{"compound": "GaV2C", "space_group": "P6_3/mmc", "system": "substitutional chromium on the vanadium site, 1 in every 16 substituted", "method": "PBEsol", "average DOS within approximately ±0.4 eV of the Fermi level [states/eV per atom]": 0.579}
{"compound": "MoTa2Si2C5", "space_group": "P3m1", "system": "substitutional niobium on the tantalum site (site 1 of 2), with 12.5% niobium", "method": "HSE06", "average DOS within approximately ±0.4 eV of the Fermi level [states/eV per atom]": 0.328}
{"compound": "Fe7B3", "space_group": "P6_3mc", "system": "neutral boron antisite on the iron site (site 1 of 3), simulation box of 40 atoms", "method": "HSEsol", "average DOS within approximately ±0.4 eV of the Fermi level [states/eV per atom]": 0.271, "spin polarization near the Fermi level [%]": -29.06, "net spin magnetic moment per cell [μB]": 66.85, "maximum atom-resolved spin moment [μB]": 2.867}
{"compound": "ZnCa3N", "space_group": "Pm-3m", "method": "mTASK", "average DOS within approximately ±0.4 eV of the Fermi level [states/eV per atom]": 0.400}